Calculated properties

We ran r²SCAN+D3(BJ) on hafnium platinum sulfide (HfPtS4) (P1) and found that its density is 6.708 g/cm³, its mean distance to the nearest neighbour is 2.424 Å, its lattice constant a is 6.842 Å, its lattice constant b is 6.923 Å, its lattice constant c is 11.06 Å and its mean distance from the S site to its 3 nearest neighbours is 2.473 Å.